Calculated properties

Formula, Space group, Case, Method, Remark, Result
Zr3Co4Ge4, C2/m, "Ni substituting for Co, 1 in 12", r²SCAN, -, lattice parameter a 7.617 Å; cell parameter along the b axis 12.89 Å; c 3.836 Å; mean dopant–neighbour distance over the 10 closest atoms 2.629 Å; ΔV_atom/V_atom 0.115 %
CaCu₂O₄, I4₁/a, -, r²SCAN, -, lattice parameter a 5.717 Å; c 9.425 Å
infinite-layer LaNiO₂, -, "Cl_O defect, 1 in every 16 substituted", r²SCAN, -, lattice parameter a 3.997 Å; c 3.398 Å; mean dopant–neighbour distance over the 2 closest atoms 2.117 Å; ΔV_atom/V_atom 3.294 %
ordered GaTe₀.₂₅Se₀.₇₅, P2₁/m, "I_Te defect, 1 in every 4 substituted", r2SCAN+D3(BJ), -, lattice parameter a 6.665 Å; cell parameter along the b axis 3.843 Å; c 16.36 Å; mean dopant–neighbour distance over the 3 closest atoms 2.793 Å; ΔV_atom/V_atom 0.013 %
TiV₂Co₉, P4/mmm, "Mo_V defect, 1 in every 8 substituted", r²SCAN, -, lattice parameter a 3.503 Å; c 10.51 Å; mean dopant–neighbour distance over the 12 closest atoms 2.485 Å; ΔV_atom/V_atom 0.566 %
A15 Ta₃Au, Pm-3n, "Sb_Au defect, 1 in every 16 substituted", r²SCAN, -, lattice parameter a 5.214 Å; mean dopant–neighbour distance over the 12 closest atoms 2.889 Å; ΔV_atom/V_atom 0.263 %
Mg₃Cd₂Zn₃O₈, Cm, "Cl_O defect (site 4 of 8), 1 in every 16 substituted", r²SCAN, -, lattice parameter a 22.77 Å; cell parameter along the b axis 3.357 Å; c 5.813 Å; mean dopant–neighbour distance over the 4 closest atoms 2.359 Å; ΔV_atom/V_atom 4.438 %
Cs5HF4, I4/m, -, GGA-PBEsol, -, lattice parameter a 9.487 Å; c 6.001 Å
rhombohedral Sb2Te3, R-3m, "Li substituting for Sb, 1 in 14", r2SCAN+D3(BJ), -, lattice parameter a 4.241 Å; c 30.89 Å; mean dopant–neighbour distance over the 6 closest atoms 3.017 Å; ΔV_atom/V_atom -1.961 %
ordered Cu₃In₀.₅Ga₀.₅, P-6m2, "Li_Cu defect (site 1 of 2), 1 in every 36 substituted", r²SCAN, -, lattice parameter a 5.311 Å; c 4.265 Å; mean dopant–neighbour distance over the 12 closest atoms 2.652 Å; ΔV_atom/V_atom 0.192 %
ordered Nb₂Se₁.₅S₁.₅, Pm, -, r²SCAN, -, lattice parameter a 6.422 Å; cell parameter along the b axis 3.418 Å; c 9.144 Å; theoretical density 6.012 g cm⁻³; mean nearest-neighbour (NN) spacing 2.498 Å; conventional-cell β 104.1 °
NaF₃, R-3m, "Cl_F defect (4-fold site), 1 in every 24 substituted", r²SCAN, -, lattice parameter a 3.659 Å; c 16.08 Å; d_avg (doped site to nearest atom) 1.662 Å; ΔV_atom/V_atom 4.350 %
CaNi₄O₈, R-3m, "Fe_Ni defect (site 1 of 2), 1 in every 8 substituted", r²SCAN, -, lattice parameter a 5.681 Å; c 16.67 Å; mean dopant–neighbour distance over the 6 closest atoms 1.996 Å; ΔV_atom/V_atom 0.692 %
Pt₅TlP, P4/mmm, -, r²SCAN, -, lattice parameter a 3.972 Å; c 7.151 Å
Ca₂Ir₄ZnGa₃, P-4m2, "Al_Ga defect (5-fold site), 6.67% Al doping", r²SCAN, -, lattice parameter a 4.197 Å; c 10.23 Å; mean dopant–neighbour distance over the 5 closest atoms 2.450 Å; ΔV_atom/V_atom 0.100 %
LuAuIn, P31m, -, r²SCAN, -, lattice parameter a 7.675 Å; c 3.844 Å
Ga₂SSe₂, Imm2, -, HSE06, -, lattice parameter a 3.847 Å; cell parameter along the b axis 11.43 Å; c 5.607 Å
Fe5CoPd2Ni2, P4/mmm, -, GGA-PBEsol, -, lattice parameter a 2.597 Å; c 17.49 Å
Pt₂Pd, I4/mmm, "Ga_Pt defect, 1 in every 18 substituted", GGA-PBEsol, -, lattice parameter a 2.759 Å; c 11.66 Å; mean dopant–neighbour distance over the 12 closest atoms 2.733 Å; ΔV_atom/V_atom -0.288 %
cubic BaFeO₃, -, "Ta_Ba defect, 1 in every 8 substituted", GGA-PBEsol, -, lattice parameter a 3.886 Å; mean dopant–neighbour distance over the 12 closest atoms 2.529 Å; ΔV_atom/V_atom -0.446 %
Na2CS3, C2/c, "Mg substituting for Na, 1 in 12", r²SCAN, -, lattice parameter a 9.968 Å; cell parameter along the b axis 6.235 Å; c 8.551 Å; mean dopant–neighbour distance over the 8 closest atoms 2.737 Å; ΔV_atom/V_atom -1.778 %
Cs2PbZn2S4, C2/m, -, HSE06, -, lattice parameter a 16.02 Å; cell parameter along the b axis 4.117 Å; c 8.183 Å; theoretical density 4.789 g cm⁻³; mean nearest-neighbour (NN) spacing 2.667 Å; conventional-cell β 109.9 °
Zr₄In₂AlGa, P4/mmm, -, r²SCAN, -, lattice parameter a 3.074 Å; c 8.649 Å; theoretical density 7.023 g cm⁻³; mean nearest-neighbour (NN) spacing 2.974 Å; average nearest-neighbor distance around Al (CN = 12) 2.985 Å; average nearest-neighbor distance around Ga (CN = 12) 2.985 Å
Sc2Cu2Zn, P4/mbm, "Ag substituting for Zn, 1 in 6", r²SCAN, -, lattice parameter a 7.067 Å; c 3.395 Å; mean dopant–neighbour distance over the 14 closest atoms 3.107 Å; ΔV_atom/V_atom 0.532 %
Nb₅Rh, P2/m, -, r²SCAN, -, lattice parameter a 4.602 Å; cell parameter along the b axis 3.270 Å; c 7.224 Å; theoretical density 9.140 g cm⁻³; mean nearest-neighbour (NN) spacing 2.781 Å; average nearest-neighbor distance around Rh (CN = 8) 2.802 Å
Sr₂CaAg₂, P4/mbm, "Y_Sr defect, 1 in every 12 substituted", GGA-PBEsol, -, lattice parameter a 8.277 Å; c 4.488 Å; mean dopant–neighbour distance over the 6 closest atoms 3.157 Å; ΔV_atom/V_atom -1.590 %
In₆Ga₂As₇Sb, Cm, "Ge_In defect (site 2 of 6), 1 in every 18 substituted", r²SCAN, -, lattice parameter a 7.420 Å; cell parameter along the b axis 4.281 Å; c 28.07 Å; mean dopant–neighbour distance over the 4 closest atoms 2.513 Å; ΔV_atom/V_atom -0.496 %
C54-TiSi₂, -, "Ir_Si defect, 1 in every 24 substituted", r²SCAN, -, lattice parameter a 4.791 Å; cell parameter along the b axis 8.212 Å; c 8.573 Å; mean dopant–neighbour distance over the 10 closest atoms 2.658 Å; ΔV_atom/V_atom 0.677 %
wolframite-type NiMoO₄, -, "Se_Ni defect, 1 in every 4 substituted", r²SCAN, not the ground state, lattice parameter a 4.573 Å; cell parameter along the b axis 5.754 Å; c 4.977 Å; mean dopant–neighbour distance over the 6 closest atoms 2.123 Å; ΔV_atom/V_atom 4.060 %
HfTi₇Al₂N₆, P3m1, -, r²SCAN, -, lattice parameter a 3.007 Å; c 23.60 Å
Co₃Al₃Si, R-3m, -, r²SCAN, -, lattice parameter a 7.823 Å; c 4.913 Å
Hf₂Ge, I4/mcm, "Ti_Hf defect, 1 in every 16 substituted", r²SCAN, -, lattice parameter a 6.584 Å; c 5.266 Å; mean dopant–neighbour distance over the 15 closest atoms 3.180 Å; ΔV_atom/V_atom -0.884 %